Task: estimate the r2SCAN result for GaAl$_{3}$PAs$_{3}$ in Cm (-1.5% biaxial strain in the (010) plane).
Answer: frequency of the lowest Γ-point optical mode (negative values denote imaginary frequencies) 73.09 cm-1, average electronic part of the relative permittivity 8.562 and static refractive index n(0) averaged over directions 2.926

Task: estimate the LDA result for Ta3W5 in Cmmm.
Answer: electronic DOS in a window of about ±0.2 eV centered on the Fermi energy 0.472 states/eV per atom

Q: What does PBEsol+DMFT give for LiYRhP in F-43m?
A: The highest long-lived on-site d-electron moment in the paramagnetic (PM) phase is 0.000 Bohr magnetons and the largest equal-time local magnetic moment of any d shell is 1.154 Bohr magnetons.

Q: What does PBEsol give for Sc$_{4}$AsSe$_{3}$ in Cmmm?
A: The frequency of the lowest Γ-point optical mode (negative values denote imaginary frequencies) is 83.25 cm-1.